Calculated properties

Hf4NbN5 (space group I4/m), neutral N vacancy (next to 5 Hf and 1 Nb), 30-atom cell, from the pure elements by DFT (r2SCAN) (remark: doubtful) → formation enthalpy 3.35 eV
tetragonal La2Pd5Ge2 (space group P4/mmm, #123), neutral palladium-site vacancy (12-fold site), 36-atom cell, from the pure elements by r2SCAN+SOC (remark: doubtful: it includes the strain energy of another functional's geometry) → formation enthalpy 1.04 eV
tetragonal Y2MnNi4P3 (space group P-4m2, #115), neutral phosphorus-site vacancy (4-fold site), 40-atom cell, from the pure elements by hybrid DFT (HSE06) (remark: doubtful: it includes the strain energy of another functional's geometry) → formation enthalpy 3.72 eV
tetragonal MoSiC2 (space group P-4m2, #115), neutral molybdenum-site vacancy, 32-atom cell, from the pure elements by DFT-PBEsol → formation enthalpy 2.24 eV
rhombohedral YTlSeTe (space group R3m, #160), neutral interstitial selenium, 28-atom cell, from the pure elements by GAM (remark: doubtful: it includes the strain energy of another functional's geometry) → formation enthalpy 1.17 eV
monoclinic AgS2 (space group Cc, #9), neutral silver-site vacancy (site 2 of 2), 36-atom cell, S-rich by PET-MAD-S 1.6 (machine-learned potential) → formation enthalpy 0.38 eV
monoclinic Ga5Al3P2As6 (space group Pm, #6), neutral gallium on the phosphorus site (next to 2 Al and 2 Ga), 32-atom cell, from the pure elements by DFT (LDA) (remark: doubtful: it includes the strain energy of another functional's geometry) → formation enthalpy 2.44 eV
trigonal V3MnGa2C2 (space group P3m1, #156), neutral interstitial hydrogen, 32-atom cell, from the pure elements by r2SCAN+rVV10 (remark: doubtful: it includes the strain energy of another functional's geometry) → formation enthalpy 0.53 eV
tetragonal SrCaRu2Ge2 (space group P4mm, #99), neutral interstitial ruthenium, 24-atom cell, from the pure elements by optB88-vdW (remark: doubtful: it includes the strain energy of another functional's geometry) → formation enthalpy 2.51 eV
tetragonal MoCoPt14 (space group P4/mmm, #123), neutral cobalt on the platinum site (site 2 of 5), 32-atom cell, from the pure elements by r2SCAN+rVV10 (remark: doubtful: it includes the strain energy of another functional's geometry) → formation enthalpy 0.04 eV
trigonal zinc oxide (space group P3m1, #156), neutral interstitial hydrogen, 30-atom cell, O-rich by DFT-PBEsol → formation enthalpy 1.11 eV
MgNi9Ge2 (space group P4/mmm), neutral Ni vacancy (site 1 of 4), 48-atom cell, from the pure elements by PET-OMat-S (machine-learned potential) → formation enthalpy 1.23 eV
orthorhombic GeSi5 (space group C222, #21), neutral interstitial hydrogen, 48-atom cell, Si-rich by DFT (r2SCAN) → formation enthalpy 1.66 eV
triclinic Pt8PdCu2 (space group P-1, #2), neutral interstitial boron, 33-atom cell, from the pure elements by vdW-DF3-opt1 (remark: doubtful: it includes the strain energy of another functional's geometry) → formation enthalpy -0.32 eV
PbSnTe2 (space group Pmma), neutral Sn-on-Pb antisite, 32-atom cell, from the pure elements by DFT-PBEsol → formation enthalpy 0.21 eV
hexagonal Mg14MnBi (space group P-6m2, #187), neutral magnesium-site vacancy (next to 12 Mg), 32-atom cell, from the pure elements by DFT-PBEsol (remark: doubtful) → formation enthalpy 0.79 eV
MgY2HfO6 (space group R3), neutral Mg-on-Hf antisite, 40-atom cell, from the pure elements by DFT (LDA) (remark: doubtful: it includes the strain energy of another functional's geometry) → formation enthalpy 8.04 eV
zinc-blende indium phosphide, neutral interstitial oxygen, 32-atom cell, In-rich by hybrid DFT (HSE06) (remark: doubtful: it includes the strain energy of another functional's geometry) → formation enthalpy -1.18 eV
trigonal HfNiAuAl (space group P-3m1, #164), neutral hafnium-site vacancy, 32-atom cell, from the pure elements by MS-PBEl (remark: doubtful: it includes the strain energy of another functional's geometry) → formation enthalpy 3.58 eV
Sr2ZnO3 (space group Immm), neutral O vacancy (next to 2 Zn), 30-atom cell, from the pure elements by r2SCAN+rVV10 (remark: doubtful: it includes the strain energy of another functional's geometry) → formation enthalpy 4.79 eV
rhombohedral Ti8C4N3O (space group R-3m, #166), neutral titanium-site vacancy (next to 3 C, 2 N and 1 O), 32-atom cell, from the pure elements by MACE-MPA-0 (machine-learned potential) → formation enthalpy 5.19 eV
Ta3Nb4Fe (space group P4/mmm), neutral Fe vacancy, 32-atom cell, from the pure elements by DFT (r2SCAN) → formation enthalpy 1.98 eV
trigonal AlBN2 (space group P3m1, #156), neutral nitrogen on the aluminum site, 36-atom cell, from the pure elements by SevenNet-l3i5 (machine-learned potential) → formation enthalpy 6.98 eV
Sc8GeAs5 (space group I-4), neutral Sc vacancy (site 2 of 2), 28-atom cell, from the pure elements by optB88-vdW (remark: doubtful: it includes the strain energy of another functional's geometry) → formation enthalpy 1.43 eV